cubic LaYMg4 (F-43m) | r2SCAN meta-GGA | average volume per atom 27.1 Å³ per atom